Calculated properties

mono-H-terminated Si(100)-(2×1) (one H bonded to each dimer atom), etch step (*Si)2SiF2 + HF(g) → (*Si)SiF3 + *SiH (HF breaking the Si-Si back bond; once the site has reacted with 1 HF), periodic surface cell, 1.18 nm² in area by r²SCAN+rVV10 -> Si-F distance at the transition state (a bond that the reaction forms) 1.85 Å, Si-H distance at the transition state (a bond that the reaction forms) 1.81 Å, F-H distance at the transition state (a bond that the reaction breaks) 1.15 Å, Si-Si distance at the transition state (a bond that the reaction breaks) 2.72 Å, lower bound on the transition state's imaginary frequency 820 cm-1
amorphous SiO2 with 4.1 OH per nm², etch step (*O)3SiF + HF(g) → (*O)2SiF2 + *OH (HF breaking the Si-O back bond), at a site where one Si atom starts bonded to F at 1.58, O at 1.60, O at 1.61, O at 1.63 Å, 1.45 nm² cell by r²SCAN+rVV10 (remark: one patch of a glass that a learned potential made; one site of one small amorphous model; the reference surface relaxed to a lower form; the surface is metastable, as it has a lower form) -> Si-F distance at the transition state (a bond that the reaction forms) 1.93 Å, O-H distance at the transition state (a bond that the reaction forms) 1.15 Å, F-H distance at the transition state (a bond that the reaction breaks) 1.21 Å, Si-O distance at the transition state (a bond that the reaction breaks) 1.78 Å, lower bound on the transition state's imaginary frequency 698 cm-1